Computed values

Compound & Symmetry & Case & Method & Remark & Result \\
\hline
La3Co3Sb & P63/m & Pb substituting for Sb, 1 in 4 & DFT-r2SCAN & doubtful: the cells may differ in a second way, such as a distortion that only some of them made, so their differences needn't come from the stated change & unit-cell edge length a 9.679 angstrom; lattice parameter c 4.317 angstrom \\
Au$_{13}$Pd$_{3}$ & Amm2 & - & DFT-r2SCAN & - & unit-cell edge length a 8.299 angstrom; b lattice parameter 7.874 angstrom; lattice parameter c 8.325 angstrom \\
GeSi8C & Cm & Al substituting for Ge, 1 in 4 & DFT-r2SCAN & - & unit-cell edge length a 19.43 angstrom; b lattice parameter 3.660 angstrom; lattice parameter c 5.286 angstrom; mean dopant-site bond length (CN = 4) 2.412 angstrom; relative change in volume per atom 0.294 % \\
wolframite-type GaTaO4 & P2/c & C substituting for O (next to 2 Ga and 1 Ta), 12.5% C & DFT-HSE06 & - & unit-cell edge length a 4.543 angstrom; b lattice parameter 5.782 angstrom; lattice parameter c 5.118 angstrom; mean dopant-site bond length (CN = 3) 1.857 angstrom; relative change in volume per atom 5.277 % \\
Pb7Se3Te4 & P1 & - & DFT-HSE06 & - & unit-cell edge length a 4.497 angstrom; b lattice parameter 4.497 angstrom; lattice parameter c 25.94 angstrom \\
AlNa$_{3}$As$_{2}$ & Ibam & Sn at the As position, substituted fraction x = 1/16 & DFT-r2SCAN & - & unit-cell edge length a 6.938 angstrom; b lattice parameter 13.68 angstrom; lattice parameter c 6.181 angstrom; mean dopant-site bond length (CN = 2) 2.744 angstrom; relative change in volume per atom 1.233 % \\
A15 tungsten & - & Mo substitutional (12-fold site), substituted fraction x = 1/32 & DFT-r2SCAN & - & unit-cell edge length a 5.053 angstrom; mean dopant-site bond length (CN = 12) 2.825 angstrom; relative change in volume per atom -0.052 % \\
Al$_{5}$Ni$_{3}$Ru$_{3}$Ta & P4mm & Mn at the Ru position (next to 8 Al, 1 Ni and 5 Ru), substituted fraction x = 1/12 & DFT-PBEsol & - & unit-cell edge length a 2.984 angstrom; lattice parameter c 17.41 angstrom; mean dopant-site bond length (CN = 14) 2.739 angstrom; relative change in volume per atom -0.323 % \\